r2SCAN meta-GGA predicts that FePd (Pm-3m, No. 221) (remark: not the ground state) has a DOS within ~0.2 eV of E<sub>F</sub> of 1.079 states/eV per atom, an average v<sub>F</sub> of 3.598 10⁵ m/s, a spin polarisation near the Fermi level of -73.17 % and a highest spin moment of any atom of 3.235 μ_B. Experiment gives FePd (CuAuI type, P4/mmm) an ordered moment of 2.85 μB (for Fe).
AM05 predicts that VTaC<sub>2</sub> (P4/mmm, No. 123) has a DOS within ~0.2 eV of E<sub>F</sub> of 0.489 states/eV per atom and an average v<sub>F</sub> of 5.338 10⁵ m/s.
LDA (VWN) gives CuMg<sub>3</sub>O<sub>4</sub> (Pm-3m, No. 221) a DOS within ~0.2 eV of E<sub>F</sub> of 0.170 states/eV per atom.
rev-vdW-DF2 predicts that ZrHfMoSi6 (P2) has a DOS within ~0.2 eV of E<sub>F</sub> of 0.249 states/eV per atom.
RPBE gives Al<sub>2</sub>Co<sub>4</sub>NbTi (Pmm2, No. 25) (+2% strain along [001], no Poisson relaxation) a DOS within ~0.2 eV of E<sub>F</sub> of 0.966 states/eV per atom.
SCAN gives GaSb (Cmcm) (at 2 GPa) a DOS within ~0.2 eV of E<sub>F</sub> of 0.380 states/eV per atom and an average v<sub>F</sub> of 9.636 10⁵ m/s.
GGA-PBEsol predicts that ordered W<sub>0.5</sub>Mo<sub>0.5</sub>Ge<sub>0.5</sub>Si<sub>1.5</sub> (Amm2, No. 38) (uniaxial strain ε = +2% along [100]) (remark: doubtful) has a DOS within ~0.2 eV of E<sub>F</sub> of 0.108 states/eV per atom.
WC predicts that BiSbN<sub>2</sub>Cl<sub>2</sub> (Cmmm, No. 65) (external pressure of 1.5 GPa) (remark: doubtful) has a DOS within ~0.2 eV of E<sub>F</sub> of 0.322 states/eV per atom.
r2SCAN meta-GGA predicts that Li<sub>2</sub>YB<sub>2</sub>C (I4/mmm, No. 139) has a DOS within ~0.2 eV of E<sub>F</sub> of 0.299 states/eV per atom.
GGA-PBEsol gives B1 HfN (under biaxial strain of -1.5% in the (001) plane, other dimensions fixed) a DOS within ~0.2 eV of E<sub>F</sub> of 0.291 states/eV per atom, an average v<sub>F</sub> of 11.16 10⁵ m/s, a strain energy E<sub>s</sub> of 13.10 meV/atom and an average in-plane stress (σ<sub>xx</sub> + σ<sub>yy</sub>)/2 (tensile > 0) of -12.71 GPa.
r2SCAN meta-GGA gives GePb<sub>3</sub>C<sub>3</sub>Sn (Pmm2, No. 25) (uniaxial strain ε = -1.5% along [100]) a DOS within ~0.2 eV of E<sub>F</sub> of 0.169 states/eV per atom and a uniaxial stress σ (positive in tension) of -1.709 GPa.
GGA-PBEsol gives CoTiPSb (P3m1) (at 2 GPa) a DOS within ~0.2 eV of E<sub>F</sub> of 0.836 states/eV per atom and an average v<sub>F</sub> of 2.656 10⁵ m/s.
GFN1-xTB (tight binding) gives WMoS6 (Amm2) (remark: doubtful: it relaxed to a cell whose proportions differ from the given one's by over 8%) a DOS within ~0.2 eV of E<sub>F</sub> of 0.168 states/eV per atom.
GGA-PBEsol predicts that Au<sub>2</sub>SnPr<sub>2</sub> (P4/mbm, No. 127) has a DOS within ~0.2 eV of E<sub>F</sub> of 3.122 states/eV per atom, a spin polarisation near the Fermi level of 82.38 % and a highest spin moment of any atom of 2.014 μ_B.
GGA-PBEsol predicts that Ni<sub>3</sub>CoSi<sub>2</sub> (P-3m1, No. 164) has a DOS within ~0.2 eV of E<sub>F</sub> of 0.562 states/eV per atom.
LAK predicts that Cr3MnSi4 (R3) (-1.6% biaxial strain in the (0001) plane) has a DOS within ~0.2 eV of E<sub>F</sub> of 0.503 states/eV per atom and a spin polarisation near the Fermi level of 25.77 %.
PBE+D3(BJ) gives NbPF (P-6m2, No. 187) a DOS within ~0.2 eV of E<sub>F</sub> of 0.425 states/eV per atom.
r2SCAN meta-GGA predicts that half-Heusler BiNiMg (external pressure of 1 GPa) has a DOS within ~0.2 eV of E<sub>F</sub> of 0.467 states/eV per atom and an average v<sub>F</sub> of 7.007 10⁵ m/s.
GGA-PBE predicts that a sheet of MnGaAlS4 (+4.5% uniaxial strain in its plane, at right angles to a shortest lattice vector, other dimensions held) has a DOS within ~0.2 eV of E<sub>F</sub> of 0.239 states/eV per atom, a spin polarisation near the Fermi level of 21.19 %, a highest spin moment of any atom of 3.925 μ_B, a strain energy E<sub>s</sub> of 8.772 meV/atom and a uniaxial stress (tension positive) of 3.806 N/m.
r2SCAN meta-GGA gives TaPt3 (Pmmn) (-2% biaxial strain in the (001) plane) a DOS within ~0.2 eV of E<sub>F</sub> of 0.514 states/eV per atom, a strain energy E<sub>s</sub> of 19.27 meV/atom and an average in-plane stress (σ<sub>xx</sub> + σ<sub>yy</sub>)/2 (tensile > 0) of -10.07 GPa.
DFT-LDA gives In<sub>2</sub>B<sub>3</sub>P<sub>5</sub> (Fmm2, No. 42) (external pressure of 0.5 GPa) a DOS within ~0.2 eV of E<sub>F</sub> of 0.085 states/eV per atom.
GGA-PBE predicts that Zr<sub>3</sub>Se<sub>2</sub>Te<sub>4</sub> (P3m1, No. 156) has a DOS within ~0.2 eV of E<sub>F</sub> of 0.287 states/eV per atom.
GGA-PBE predicts that Cu<sub>2</sub>La (P6/mmm, No. 191) (external pressure of 2 GPa) has a DOS within ~0.2 eV of E<sub>F</sub> of 0.641 states/eV per atom and an average v<sub>F</sub> of 5.202 10⁵ m/s.
DFT-LDA gives B2 RuTa (Pm-3m, No. 221) a DOS within ~0.2 eV of E<sub>F</sub> of 1.439 states/eV per atom and an average v<sub>F</sub> of 3.268 10⁵ m/s.
WC predicts that antiperovskite SnCo<sub>3</sub>C (Pm-3m, No. 221) (NSP calculation) has a DOS within ~0.2 eV of E<sub>F</sub> of 1.176 states/eV per atom.
r2SCAN+D3(BJ) predicts that Al<sub>4</sub>Ba (I4/mmm, No. 139) (under biaxial strain of +4.5% in the (001) plane, other dimensions fixed) has a DOS within ~0.2 eV of E<sub>F</sub> of 0.273 states/eV per atom, a strain energy E<sub>s</sub> of 34.10 meV/atom and an average in-plane stress (σ<sub>xx</sub> + σ<sub>yy</sub>)/2 (tensile > 0) of 4.670 GPa.
DFT-LDA gives MoSnTe4 (P2/m) a DOS within ~0.2 eV of E<sub>F</sub> of 0.661 states/eV per atom.
DFT-LDA gives LiOsO3 (R-3c) (-3% biaxial strain in the (0001) plane) a DOS within ~0.2 eV of E<sub>F</sub> of 0.562 states/eV per atom.
WC gives ordered Ge<sub>0.2</sub>Si<sub>0.8</sub>C (R3m, No. 160) a DOS within ~0.2 eV of E<sub>F</sub> of 0.172 states/eV per atom.
GGA-PBEsol predicts that NiCoB<sub>2</sub> (Amm2, No. 38) ((001)-plane biaxial strain: +1.5%) has a DOS within ~0.2 eV of E<sub>F</sub> of 0.524 states/eV per atom, an average v<sub>F</sub> of 3.274 10⁵ m/s and a strain energy E<sub>s</sub> of 4.880 meV/atom.
GGA-PBE gives RhAl<sub>2</sub> (P4/mmm, No. 123) (shear strain of +4.5% between the [100] and [001] directions) a DOS within ~0.2 eV of E<sub>F</sub> of 0.420 states/eV per atom, an average v<sub>F</sub> of 7.119 10⁵ m/s, a strain energy E<sub>s</sub> of 5.859 meV/atom and a τ<sub>shear</sub> of 2.545 GPa.
DFT-LDA predicts that NiCr<sub>3</sub>Sb<sub>4</sub> (P-3m1, No. 164) has a DOS within ~0.2 eV of E<sub>F</sub> of 0.755 states/eV per atom, a spin polarisation near the Fermi level of -1.01 % and a highest spin moment of any atom of 2.734 μ_B.